{"compound": "amorphous Si₃N₄ surface with 4.3 NH₂ nm⁻² and 4.3 NH nm⁻²", "system": "(cyclopentadienyl)tris(dimethylamido)zirconium adsorbed, in-plane cell area 1.16 nm²", "method": "ωB97M-V//r2SCAN+rVV10", "remark": "not checked against measurements; one patch of a glass that a learned potential made; the slab has a lower form", "molecular adsorption energy (negative if bound) [eV]": -1.22}
{"compound": "Al(001)/P4mm-PbTiO₃(001)/Al(001) junction in short circuit", "system": "17 cation planes thick, ending in PbO, fcc Al strained to fit the film, abrupt single-domain model", "method": "r2SCAN+rVV10", "remark": "not checked against measurements", "lower principal strain of the electrode to fit the film (positive if tensile) [%]": -2.6, "higher principal strain of the electrode to fit the film (positive if tensile) [%]": -2.6}
{"compound": "OH-terminated amorphous HfO₂ (6.7 OH nm⁻²)", "system": "reaction O-H* + HfI4 → O-HfI3* + HI at a full inhibitor layer of bis(dimethylamino)dimethylsilane (bound by SiMe2(NMe2)2 + H* → SiC4H12N* + C2H7N; 1.7 per nm²), in-plane cell area 1.19 nm²", "method": "HSE06-D3(BJ)//r2SCAN+rVV10", "remark": "not checked against measurements; includes a rearrangement of the surface; one patch of a glass that a learned potential made; other bonds change too", "reaction energy (from the separated reactants to the separated products) [eV]": -2.78}
{"compound": "amorphous Ga₂O₃ (a-Ga₂O₃)", "system": "O atom (bonded to 3 Ga at 1.87 to 1.95 Å) (the highest in coupling of 3 such), defect-free, melt-quenched sample 1", "method": "DFT (r2SCAN)", "remark": "such values missed their lab check; a learned potential made the glass", "quadrupole coupling C_Q of ¹⁷O [MHz]": 6.58, "field-gradient asymmetry η": 0.43}
{"compound": "B2 NiAl", "space_group": "Pm-3m", "method": "TASK", "remark": "not checked against measurements", "ballistic conductance per area (across the (001) plane) [×10¹⁵ S/m²]": 0.972, "ballistic conductance per area (across the (110) plane) [×10¹⁵ S/m²]": 1.02, "ballistic conductance per area (across the (111) plane) [×10¹⁵ S/m²]": 1.07, "ballistic conductance per area (mean over all planes) [×10¹⁵ S/m²]": 1.02}
{"compound": "amorphous indium gallium zinc oxide with an atomic ratio of In:Ga:Zn = 3:1:1", "system": "O atom (bonded to 3 In and 1 Ga at 1.88 to 2.47 Å), defect-free, melt-quenched sample 1", "method": "DFT (r2SCAN)", "remark": "such values missed their lab check; a learned potential made the glass", "quadrupole coupling C_Q of ¹⁷O [MHz]": 3.13, "field-gradient asymmetry η": 0.40}
{"compound": "CHCCHCHCC + O → CCCHCHCC + OH reaction with all species adsorbed on Mo(111)", "method": "harmonic transition-state theory on optB88-vdW//rev-vdW-DF2", "remark": "the same calculation in rev-vdW-DF2 missed its lab check on barriers", "log10 of the forward rate constant in s⁻¹ (200 °C, per site at unit coverages)": -0.2, "log10 of the forward rate constant in s⁻¹ (300 °C, per site at unit coverages)": 2.1, "log10 of the forward rate constant in s⁻¹ (400 °C, per site at unit coverages)": 3.8, "log10 of the backward rate constant in s⁻¹ (300 °C, per site at unit coverages)": 5.1}
{"compound": "the reaction Si2H6* → 2 SiH3* on Ni/Si-terminated NiSi(111)", "method": "rev-vdW-DF2", "remark": "this method missed its lab check", "activation barrier from the adsorbed reactant [eV]": 0.53, "energy of the transition state relative to the gas-phase reactant [eV]": 0.08}
{"compound": "RhSi", "space_group": "P2₁3", "system": "suspended 0.64 nm diameter [111]-oriented nanowire, 20 atoms per unit cell, composition Rh₁₀Si₁₀", "method": "PBEsol on rescaled r2SCAN geometries", "density of states at the Fermi level (broadened, with the Fermi level inside its gap) [states/(eV atom)]": 0.181}
{"compound": "amorphous Al2O3 with 7.2 OH per nm²", "system": "reaction [C4H9O3P]H* + MoF6 → [C4H9O3P]MoF5* + HF at a full inhibitor layer of butylphosphonic acid (bound by BuPO3H2 + OH* → PC4H10O3* + H2O; 5.4 per nm²), less one molecule per cell,, 1.11 nm² cell, gas at 10 Pa", "method": "transition-state theory on optB88-vdW//r2SCAN+rVV10", "remark": "not checked against measurements; from a constrained structure, not a true saddle; one patch of a glass that a learned potential made; the reference layer relaxed to a lower form; the slab has a lower form; with estimated vibrations", "log10 of the net rate per site in s⁻¹, ignoring competing reactions (250 °C)": 0.5, "log10 of the net rate per site in s⁻¹, ignoring competing reactions (400 °C)": 0.0, "log10 of the net rate per site in s⁻¹, ignoring competing reactions (550 °C)": -0.2}
{"compound": "O-precovered Ru(0001) (0.25 ML, hcp sites, 2×2)", "system": "O atom (in OH; bonded to H, and to 2 Ru of the surface) of the adsorbed product of the step H2O → OH* + H* (H2O dissociates at a bond to H), 0.99 nm⁻² coverage", "method": "r2SCAN ΔSCF on r2SCAN+rVV10 geometries", "remark": "not checked against measurements; the product may have lower forms", "core-level O 1s binding-energy shift (relative to O bonded to 2 H in gaseous H2O, after adding the adsorbate-free surface's work function) [eV]": -3.91, "initial-state part of the O 1s shift (relative to O bonded to 2 H in gaseous H2O, after adding the adsorbate-free surface's work function) [eV]": 1.42, "final-state (screening) part of the O 1s shift (relative to O bonded to 2 H in gaseous H2O, after adding the adsorbate-free surface's work function) [eV]": -5.33}
{"compound": "Mo adatom on a free-standing 1H-MoS₂ monolayer containing a single top-layer S vacancy", "system": "adatom arriving from the upper side, at its relaxed position", "method": "r2SCAN+rVV10", "remark": "this method missed its lab check", "height above the sheet's mid-plane [Å]": 1.95}
{"compound": "(0001) face of α-quartz SiO₂ with 9.7 geminal silanols per nm², after 6.3 OH per nm² were substituted by F", "system": "1.44 nm² slab cell", "method": "rev-vdW-DF2//r2SCAN+rVV10", "shift of the vacuum level from the unmodified surface (against the potential deep in the slab) [eV]": 0.46}
{"compound": "CsTe₂O₆", "space_group": "Fd3̄m", "system": "r2SCAN-relaxed structure", "method": "r2SCAN + SOC + Boltzmann transport with a constant relaxation time", "remark": "the same calculation in r2SCAN missed its lab check on Hall coefficients for a constant mean free path; its Fermi surface is small, so slight doping could change this greatly; the mean Hall coefficient's sign depends on the scattering that is assumed", "ordinary weak-field Hall coefficient at 295 K (negative if electron-like) [×10⁻¹⁰ m³/C]": -20.1}
{"compound": "a Si dangling bond (backed by two N and one O) near the interface of SiO2 on Si3N4", "system": "0.7 Å into the amorphous Si3N4 from interface 2", "method": "hybrid DFT (HSE06)", "remark": "one site in one model; this method missed its lab check", "transition level above valence band of amorphous Si3N4 (0/-1) [eV]": 2.37, "transition level below conduction band of amorphous Si3N4 (0/-1) [eV]": 2.07, "transition level above valence band of amorphous SiO2 (0/-1) [eV]": 4.70, "transition level below conduction band of amorphous SiO2 (0/-1) [eV]": 2.77}
{"compound": "dissociation step *CH₃CH(C)NC(CH₃)NCH(CH)CH₃ → *CH₃CH(C)NC(CH₃)N + *CH₃CHCH on the (0001) facet of Co", "method": "harmonic transition-state theory on optB88-vdW//rev-vdW-DF2", "remark": "the same calculation in rev-vdW-DF2 missed its lab check on barriers", "log10 of the forward rate constant in s⁻¹ (200 °C)": 4.1, "log10 of the forward rate constant in s⁻¹ (300 °C)": 5.7, "log10 of the forward rate constant in s⁻¹ (400 °C)": 6.9, "log10 of the backward rate constant in s⁻¹ (300 °C, per site at unit coverages)": 0.3}
{"compound": "gas-phase reaction Ca(iPr-amd)2 → Ca(iPr-amd) + iPr-amd", "system": "iPr-amd: N,N'-diisopropylacetamidinato", "method": "a collision-limit estimate on r2SCAN-D4//PBE0-D3(BJ)", "remark": "not checked against measurements", "log10 of an upper bound on the high-pressure rate constant in s⁻¹ (200 °C)": -24.5, "log10 of an upper bound on the high-pressure rate constant in s⁻¹ (300 °C)": -16.6, "log10 of an upper bound on the high-pressure rate constant in s⁻¹ (400 °C)": -11.0}
{"compound": "gas-phase reaction Ta(NEt)(NEt2)3 → Ta(NEt)(NEt2)2 + NEt2", "method": "PBE0-D3(BJ)", "Ta-N distance to the leaving ligand in the reactant [Å]": 2.002, "total Wiberg-Mayer bond order to the leaving ligand": 0.91, "relaxed force constant of the bond that breaks [N/m]": 318, "Bader charge on the leaving ligand in the reactant [e]": -0.56, "electronic dissociation energy to unrelaxed fragments [kJ/mol]": 416}
{"compound": "reactant complex of the gas-phase reaction HfCpCl3 + cyclo[NHSiH2NHSiH2] → Hf(NHSiH2NHSiH2Cl)CpCl2", "system": "singlet; second reactant: a molecular model of a silazane ring of two Si; surface modeled: silicon nitride", "method": "ωB97M-V//ωB97X-D3(BJ)", "remark": "not checked against measurements; a structure keeps a stray imaginary mode", "enthalpy at 298 K relative to the separated reactants [kJ/mol]": -64.5}
{"compound": "gas-phase ligand-exchange reaction VOCl₃ + AlH₃ → VH(O)Cl₂ + AlH₂Cl", "method": "CCSD(T)//ωB97X-D3(BJ)", "remark": "not checked against measurements; the saddle lies below the separated products; its basis overbinds saddles with such heavy atoms, so the barrier is probably too low", "activation enthalpy at 298 K (from separated reactants, singlet path) [kJ/mol]": -45.9}
{"compound": "one V atom on free-standing pristine monolayer 1H-MoTe2", "method": "r2SCAN+rVV10", "remark": "not checked against measurements; assumes that the spin changes freely", "barrier to pass through the sheet from its deepest site [eV]": 3.19}
{"compound": "anion fragmentation (Co(SiH₃)(CO)₄⁻ → Co(CO)₄ + SiH₃⁻, gas phase)", "method": "ωB97M-V//ωB97X-D3(BJ)", "remark": "not checked against measurements; the double hybrid and the other functionals disagree", "dissociation energy at 0 K [eV]": 1.65}
{"compound": "the reaction CHCCH* → CHCC* + H* on Mo/Si-terminated tetragonal MoSi2(110)", "method": "optB88-vdW//rev-vdW-DF2", "remark": "the same calculation in rev-vdW-DF2 missed its lab check; a much lower path may exist", "activation barrier from the adsorbed reactant [eV]": 1.71}
{"compound": "(101̄0) face of AlN whose topmost Al atoms each carry one NH₂ and whose topmost N atoms each carry one H", "system": "band of the C-H stretch of CH3 bonded to N (the highest in wavenumber of 3 such; 3 modes per cell) at the reacting site after the step N-H* + Hf(NMe2)4 → N-Hf(NMe2)3* + HNMe2, 0.9 nm² per periodic cell", "method": "DFT-PBEsol", "remark": "not checked against measurements; the product may have lower forms; rough, from few k-points", "infrared intensity (per cell, summed over both in-plane directions) [km/mol]": 41}
{"compound": "H transfer from NH₃* to hfac* to form Hhfac* and NH₂* on the Rh(111) surface", "system": "Hhfac: hexafluoroacetylacetone (enol), hfac: hexafluoroacetylacetonate", "method": "harmonic transition-state theory on optB88-vdW//rev-vdW-DF2", "remark": "the same calculation in rev-vdW-DF2 missed its lab check on barriers", "log10 of the backward rate constant in s⁻¹ (300 °C, per site at unit coverages)": 8.8}
{"compound": "the aqueous conversion of [Cu(C2H2O2S)(H2O)3] (square pyramidal, doublet, ligand bound by 1 carboxyl O and 1 thiol S) to [Cu(C2H2O2S)(H2O)2] (square planar, doublet, ligand bound by 1 carboxyl O and 1 thiol S)", "system": "balanced by liquid water; ligand, in any protonation state: thioglycolate", "method": "LC-ωPBE-D3(BJ)/SMD//B3LYP-D4 with no outer waters", "remark": "not checked against measurements", "standard Gibbs energy change at 25 °C [kJ/mol]": -4.7}
{"compound": "single H trapped at an O vacancy in amorphous Ga–Zn–O with an Ga:Zn cation ratio of 5:1", "method": "DD-PBE0", "remark": "a learned potential made the glass; not checked against measurements", "standard deviation over sites of the lowest single-hop barrier (charge +1, from H on metal to a hydroxyl) [eV]": 0.27, "standard deviation over sites of the lowest single-hop barrier (charge +1, H moves among the metals) [eV]": 0.54}
{"compound": "amorphous indium gallium zinc oxide with an atomic ratio of In:Ga:Zn = 2:1:1", "system": "O atom (bonded to 3 In and 1 Ga at 1.86 to 2.44 Å), defect-free, melt-quenched sample 3", "method": "r2SCAN with semicore states", "remark": "such values missed their lab check; a learned potential made the glass", "quadrupole coupling C_Q of ¹⁷O [MHz]": -2.17}
{"compound": "the reaction AlH2(acac)* → AlH2* + acac* on Ir(111)", "system": "acac: acetylacetonate", "method": "harmonic transition-state theory on r2SCAN+rVV10//rev-vdW-DF2", "remark": "the same calculation in rev-vdW-DF2 missed its lab check on barriers; the path may rise further; the barrier may be far too high, as the path may not begin at the reactant's lowest pose; only an estimate, as no saddle converged", "log10 of the reaction probability per collision from the gas (300 °C)": -1.5}
{"compound": "hexagonal wurtzite AlN(0001) slab between the Hf-terminated (111) surfaces of two HfN electrodes shorted together", "system": "single-domain slab with 8 cation planes, rock-salt-structured HfN strained to match it, abrupt contacts, planes indexed in the direction of the polarization", "method": "r2SCAN+rVV10", "remark": "not checked against measurements", "out-of-plane polar cation-anion offset in cation plane 1 [Å]": 0.64, "out-of-plane polar cation-anion offset in cation plane 2 [Å]": 0.61, "out-of-plane polar cation-anion offset in cation plane 3 [Å]": 0.61, "out-of-plane polar cation-anion offset in cation plane 4 [Å]": 0.61, "out-of-plane polar cation-anion offset in cation plane 5 [Å]": 0.61, "out-of-plane polar cation-anion offset in cation plane 6 [Å]": 0.61}
{"compound": "Si(111):H (1 H per top Si)", "system": "etch step (*Si)SiHF2 + HCl(g) → *SiH + SiHClF2(g) (HCl breaking the last Si-Si back bond), A_cell = 1.15 nm²", "method": "HSE06-D3(BJ)//r2SCAN+rVV10 with a ωB97M-V cluster correction", "remark": "not checked against measurements", "adsorption energy before reaction (negative if bound) [eV]": -0.20, "reaction energy (from the separated reactants to the separated products) [eV]": -0.83, "reaction energy (from the separated reactants to the adsorbed products, before desorption) [eV]": -1.06, "desorption energy of the gaseous product [eV]": 0.23}
{"compound": "amorphous In-Ga-Zn oxide (In:Ga:Zn = 1:1:2)", "system": "Zn atom (with a share of the trapped electrons; neighbours O at 1.95, 2.01 and 2.03 Å; nearest metal In at 2.53 Å; 1.66 Å from the defect) at an O vacancy (charge 0; the missing O was bonded to 2 In and 2 Zn; nearest metals Zn at 1.7 Å, In at 2.2 Å, In at 2.6 Å, Zn at 3.0 Å and Ga at 3.1 Å)", "method": "HSE06 ΔSCF on r2SCAN geometries", "remark": "not checked against measurements; a learned potential made the glass", "core-level Zn 2p binding-energy shift (relative to its element's mean in the defect-free film) [eV]": -0.29}